{"compound": "GaN", "measured": "refractive index = 2.33", "method": "HSE06+BSE", "refractive index n at 589 nm with electron-hole interaction": 2.492}
{"compound": "ZnSiO3 ilmenite", "system": "-0.75% strain applied along the [1-100] axis", "measured": "unstrained ZnSiO3 (amorphous): refractive index = 1.65 (at 589 nm)", "method": "HSE06+BSE", "refractive index n at 589 nm with electron-hole interaction": 1.926}